## cubic Be4OsGe in F-43m, at the lattice parameters of Be4FeGe
HSEsol results
computed E_gap: 0.00 eV

## orthorhombic ordered Cd0.75Hg0.25Te in Fmm2
PBEsol results
computed E_gap: 0.26 eV
lab value: Cd0.75Hg0.25Te (alloy, F-43m): optical gap 1.03 eV (film, electrodeposited, annealed at 300 C, optical absorption)